Calculated properties

O vacancy near the interface of SiO2 on Si3N4 (model 2), 5.4 Å from interface 1 in a-SiO2, coordinated by 2 Si, EF at the a-Si3N4 VBM, chemical potential referenced to O2 molecules by r2SCAN meta-GGA (remark: one site in one model; the carrier is trapped on other atoms nearby; its rebonding leaves an atom further out short of a bond; not checked against measurements) → defect formation energy E_f for q = +1 6.13 eV
germanium vacancy close to the interface between SiO2 and Si0.75Ge0.25(001) strained to the Si lattice constant, depth 4.7 Å into Si0.75Ge0.25 measured from interface 2, site with 1 Ge and 3 Si bonding partners, Fermi energy at the Si0.75Ge0.25 VBM, μ_Ge referenced to Ge by r2SCAN meta-GGA (remark: one site in one model; not checked against measurements) → defect formation energy E_f for q = +2 4.14 eV, defect formation energy E_f for q = +1 3.64 eV, defect formation energy E_f for q = -2 4.16 eV
SiH3SiH2 adsorbed on Ni-terminated δ-Ni2Si(100) (axes b < a < c) precovered with 22.9 Ni per nm², 1.05 nm² cell by optB88-vdW//rev-vdW-DF2 (remark: the same calculation in rev-vdW-DF2 missed its lab check on clean surfaces; a pose with a barely broken bond is lower; an adsorbed state may be short-lived) → reaction energy of formation from gaseous SiH4 and gaseous H2 -2.65 eV
COOH adsorbed on Ru(0001) precovered with 1.9 (MeCp) per nm², 1.59 nm² cell by r2SCAN+rVV10//rev-vdW-DF2 (remark: the same calculation in rev-vdW-DF2 missed its lab check on clean surfaces) → reaction energy to form it from the gases H2O, CH4 and H2 0.91 eV
substitutional fluorine impurity (F_O) in an amorphous oxide of Ga and Zn in the atomic ratio 1:2, O site, original bond lengths 1.77 Å (Ga), 1.90 Å (Zn), 1.96 Å (Zn), Fermi energy at the CBM, relative to ½F2 and ½O2 by r2SCAN meta-GGA (remark: a learned potential made the glass; not checked against measurements; one site in one model; the ion has left its site, so it's more like an interstitial near a neutral vacancy) → E^f (q = -1) 0.53 eV
atomic C adsorbed on Rh(211) precovered with 5.6 C per nm², 1.07 nm² cell by rev-vdW-DF2 (remark: this method missed its lab check on clean surfaces; the layer has a lower arrangement that the search missed) → reaction energy of formation from gaseous CH4 and gaseous H2 1.61 eV, adsorption energy difference from the bare surface (positive if weaker) 0.68 eV
interstitially incorporated O close to where the SiO2 film meets the Si(001) substrate in model 3, distance 2.4 Å into a-SiO2 from interface 1, bonding: 2 Si (charge 0), 2 Si (charge -2), EF = VBM of Si, referenced to O2 molecules by r2SCAN meta-GGA (remark: one site in one model; its depth differs with its charge; not checked against measurements) → defect formation energy E_f for q = -2 1.93 eV
CH3CCH3 adsorbed on Mo/Si-terminated tetragonal MoSi2(110) by r2SCAN+rVV10//rev-vdW-DF2 (remark: the same calculation in rev-vdW-DF2 missed its lab check) → reaction energy of formation from gaseous CH4 and gaseous H2 1.99 eV
vacant O site near the interface of the Hf0.5Zr0.5O2/SiO2 stack on the (001) face of Si, 3.6 Å into the amorphous Hf0.5Zr0.5O2 from interface 2, the first interface of SiO2 with Hf0.5Zr0.5O2, at a site bonded to 1 Hf + 3 Zr, Fermi level at the VBM of Si, against O2 molecules by HSE06 hybrid DFT (remark: one site in one model; a nearby site is lower; a lower state of another sort isn't counted; not checked against measurements) → defect formation energy E_f for q = +1 4.42 eV
N(ads) on Mo(110) with an existing CO coverage of 10.7 nm⁻², 1.12 nm² surface supercell by RPBE//rev-vdW-DF2 (remark: the same calculation in rev-vdW-DF2 missed its lab check on clean surfaces) → reaction energy of formation from gaseous NH3 and gaseous H2 0.57 eV, adsorption energy difference from the bare surface (positive if weaker) 1.15 eV
OC(O)CC(O)O adsorbed on Ir(100) by rev-vdW-DF2 (remark: this method missed its lab check) → reaction energy to form it from the gases H2O, CH4 and H2 4.46 eV
interstitial Cl in amorphous In-Zn oxide (In:Zn = 1:3), at a site where it rests at charge -1 as a chloride ion, with Cl bonded to Zn at 2.36 Å, Zn at 2.67 Å, Zn at 2.71 Å, Zn at 2.77 Å, Fermi level at the conduction band minimum, against ½Cl2 by r2SCAN meta-GGA (remark: a learned potential made the glass; not checked against measurements; one site in one model; a lower form exists; includes a lasting rearrangement of the glass) → E^f (q = -1) -0.27 eV
As_Al near the Al2O3/cation-terminated In0.5Ga0.5As(001) interface, 1.5 Å into the amorphous Al2O3 from interface 1, the upper cation-terminated (001) face of In0.5Ga0.5As against Al2O3, at a site bonded to 4 O, Fermi level at the VBM of In0.5Ga0.5As, against grey As and fcc Al by HSE06 hybrid DFT (remark: one site in one model; a hybrid's energy for a metal is a doubtful reference; not checked against measurements) → defect formation energy E_f for q = 0 4.00 eV
substitutional Zn on an Hf site near the amorphous HfO2/amorphous In3GaZn2O8 interface, d = 5.4 Å from interface 1 (a-HfO2 side), 6-coordinated by O, EF = EV of a-In3GaZn2O8, reservoirs hcp Zn and hcp Hf by HSE06 hybrid DFT (remark: one site in one model; a hybrid's energy for a metal is a doubtful reference; not checked against measurements) → defect formation energy E_f for q = 0 8.92 eV, defect formation energy E_f for q = -1 10.58 eV, defect formation energy E_f for q = -2 11.43 eV
interstitial H near the interface of HfO2 on GaN(0001), 1.0 Å into the amorphous HfO2 from interface 1, the Ga face, (0001), of GaN against HfO2, bonded to 1 O at charge +1, bonded to 2 Hf at charge -1, Fermi level at the VBM of GaN, against H2 molecules by r2SCAN meta-GGA (remark: one site in one model; the H stays a proton, with its electrons on the stack's own atoms; not checked against measurements) → defect formation energy E_f for q = 0 1.60 eV
surface-bound CH3N(CH2)CH2 on aluminum-terminated Ni2Al3(10-11) by rev-vdW-DF2 (remark: this method missed its lab check) → reaction energy to form it from the gases CH4, NH3 and H2 1.37 eV